Calculated properties

LaPd$_4$Al (Cmmm), substitutional Ba impurity at the La site ($\mathrm{Ba_{La}}$), 1 of 6 replaced by DFT (PBEsol) -> electronic density of states near the Fermi level (within about 0.4 eV) 0.343 states/eV per atom
Cu$_3$Sn (P6$_3$/mmc), substitutional As impurity at the Cu site ($\mathrm{As_{Cu}}$), 1 of 18 replaced by DFT (PBEsol) -> electronic density of states near the Fermi level (within about 0.4 eV) 0.279 states/eV per atom
ThFe2Ge2 (I4/mmm), In substituting for Ge, 1 in 10 by r2SCAN+rVV10 -> electronic density of states near the Fermi level (within about 0.4 eV) 0.718 states/eV per atom
Sc$_4$AsS$_2$ (P2$_1$/m), substitutional Si impurity at the As site ($\mathrm{Si_{As}}$), 1 of 4 replaced by vdW-DF3-opt2 -> electronic density of states near the Fermi level (within about 0.4 eV) 0.626 states/eV per atom
LaCo$_4$B (P6/mmm), substitutional Gd impurity at the La site ($\mathrm{Gd_{La}}$) (18-fold site), 1 of 6 replaced by DFT (PBEsol) -> electronic density of states near the Fermi level (within about 0.4 eV) 1.149 states/eV per atom, electron spin polarization in an energy window around E$_F$ -53.01 %, M$_{tot}$ per cell 26.55 Bohr magnetons, maximum local spin moment 6.807 Bohr magnetons
Mg$_4$AuZn$_3$ (R$\bar{3}$m), substitutional Pd impurity at the Au site ($\mathrm{Pd_{Au}}$), 1 of 4 replaced by DFT-LDA -> electronic density of states near the Fermi level (within about 0.4 eV) 0.298 states/eV per atom
SrScSb (I4/mmm) by r2SCAN+SOC -> electronic density of states near the Fermi level (within about 0.4 eV) 1.013 states/eV per atom
W$_3$Mo$_3$Al$_2$ (R32), substitutional Ge impurity at the Al site ($\mathrm{Ge_{Al}}$), 1 of 8 replaced by DFT (PBEsol) -> electronic density of states near the Fermi level (within about 0.4 eV) 0.428 states/eV per atom
Ta$_2$NbMoS$_8$ (Pmm2), substitutional Br impurity at the S site ($\mathrm{Br_{S}}$) (next to 2 Mo and 1 Ta), 1 of 16 replaced by rVV10 -> electronic density of states near the Fermi level (within about 0.4 eV) 0.493 states/eV per atom
Ca2Co3O8 (C2/m), Fe substituting for Co (site 1 of 2), 1 in 6 by DFT (PBEsol) -> electronic density of states near the Fermi level (within about 0.4 eV) 0.502 states/eV per atom, electron spin polarization in an energy window around E$_F$ -69.08 %, M$_{tot}$ per cell 7 Bohr magnetons, maximum local spin moment 1.907 Bohr magnetons
Ir2AuZn3 (P2/m) by HSE06 hybrid DFT -> electronic density of states near the Fermi level (within about 0.4 eV) 0.160 states/eV per atom, Hill shear modulus 84.04 GPa, isotropic Young's modulus in the Voigt–Reuss–Hill (VRH) scheme 219.8 GPa, Poisson's ratio ν$_H$ in the Hill approximation 0.308, isotropic aggregate V$_P$ 4.465 km s⁻¹, S-wave velocity of the polycrystalline material 2.352 km s⁻¹
MgTiZn$_2$ (P4/mmm), substitutional In impurity at the Zn site ($\mathrm{In_{Zn}}$), 1 of 16 replaced by DFT (PBEsol) -> electronic density of states near the Fermi level (within about 0.4 eV) 0.578 states/eV per atom
Ti2Ag (I4/mmm), Si substituting for Ti, 1 in 18 by HSE06 hybrid DFT -> electronic density of states near the Fermi level (within about 0.4 eV) 0.475 states/eV per atom
Cu$_{11}$Ga$_3$ (Pm) by r2SCAN+D3(BJ) -> electronic density of states near the Fermi level (within about 0.4 eV) 0.279 states/eV per atom
Sn$_3$Ge$_2$S$_2$Se$_8$ (P$\bar{3}$m1), substitutional Cl impurity at the S site ($\mathrm{Cl_{S}}$), 1 of 6 replaced by HSE03 -> electronic density of states near the Fermi level (within about 0.4 eV) 0.254 states/eV per atom
HfCo$_5$ (F$\bar{4}$3m), substitutional Ni impurity at the Co site ($\mathrm{Ni_{Co}}$) (16-fold site), 1 of 20 replaced by DFT (PBEsol) -> electronic density of states near the Fermi level (within about 0.4 eV) 1.370 states/eV per atom, electron spin polarization in an energy window around E$_F$ -66.52 %, M$_{tot}$ per cell 24.95 Bohr magnetons, maximum local spin moment 1.657 Bohr magnetons